[AM05] Zn5Ag4 in I4/mmm, gold-for-zinc substitution (next to 4 Ag and 8 Zn), 1/15 substitution (remark: doubtful: it includes the strain energy of another functional's geometry): substitution energy = -0.16 eV
[LDA] AlIn5As4Sb2 in P3m1, lead-for-indium substitution (site 2 of 5), 1/15 substitution (remark: doubtful: it includes the strain energy of another functional's geometry): substitution energy = 1.02 eV
[r²SCAN] Pd8V in I4/mmm, gold-for-palladium substitution (next to 10 Pd and 2 V), 1/24 substitution: substitution energy = 0.06 eV
[PBEsol] Bi2Ti4O11 (bismuth tetratitanate) in P-1, sulfur-for-oxygen substitution (site 5 of 6), 1/22 substitution (remark: doubtful: the cell isn't fully relaxed): substitution energy = 4.06 eV
[PET-MAD-S 1.6 (machine-learned potential)] Nb5As4 in I4/m, Sc substituting for Nb (12-fold site), 1 in 15: substitution energy = 0.15 eV
[MS1] Mg2SiO4 (dimagnesium silicate) in Fd-3m, molybdenum-for-magnesium substitution, 1/16 substitution (remark: doubtful: it includes the strain energy of another functional's geometry): substitution energy = 5.17 eV
[BLYP] CuLi4Br5 in R3m, chlorine-for-bromine substitution (site 3 of 5), 1/15 substitution (remark: doubtful: it includes the strain energy of another functional's geometry): substitution energy = -0.29 eV
[MS0] ZrNi4Ga in F-43m, Pb substituting for Ga, 1 in 4: substitution energy = 1.30 eV
[LDA] Ge2Sb4S3Te5 in Cm, aluminum-for-germanium substitution (site 2 of 2), 1/6 substitution (remark: doubtful: it includes the strain energy of another functional's geometry): substitution energy = -0.38 eV
[AM05] orthorhombic-II hafnium(IV) oxide, copper-for-hafnium substitution, 1/16 substitution (remark: doubtful: it includes the strain energy of another functional's geometry): substitution energy = 11.75 eV
[HSE06] AlB2-type ScB2 in P6/mmm, Mg substituting for Sc, 1 in 8 (remark: doubtful: it includes the strain energy of another functional's geometry): substitution energy = 2.44 eV
[PET-OMat-S (machine-learned potential)] CdZn3Se2Te2 in Amm2, As substituting for Te (next to 2 Cd and 2 Zn), 1 in 8: substitution energy = 0.91 eV